First-principles data

gaseous NbF5(NHMe2) (name: (dimethylamine)pentafluoroniobium) was studied in ωB97X-D3(BJ), where its maximum bond angle θ(F-Nb-N) equals 176 degrees.